According to RPBE//r2SCAN+rVV10, the reaction O-H* + O-GeH3* → (O)2GeH2* + H2 (later ligand exchange; following O-H* + Ge2H6 → O-GeH3* + GeH4; the grafted Ge is bonded to one O of the surface; GeH3 = germyl) on amorphous SiO2 with a surface OH concentration of 4.1 per nm² (1.45 nm² supercell) (remark: r2SCAN+rVV10 missed its lab check on barriers; may be largely strain; one patch of a glass that a learned potential made) has a forward reaction barrier, Ea,fwd of 2.07 eV and a reverse barrier height with respect to the products in their adsorbed state of 1.81 eV.